Computed values

DFT (r2SCAN) predicts that Cs$_{3}$SrCd$_{2}$F$_{9}$ (space group P$\bar{3}$m1) has a Sr-site V$_{zz}$ of -0.98 ×10²¹ V/m², an asymmetry parameter of the electric field gradient at Sr of 0.00, a magnitude of the Sr quadrupole coupling constant of 7.23 MHz, a maximum strontium nuclear quadrupole resonance (NQR) frequency of 1.20 MHz, a Cd-site V$_{zz}$ of 0.30 ×10²¹ V/m² and an asymmetry parameter of the electric field gradient at Cd of 0.00.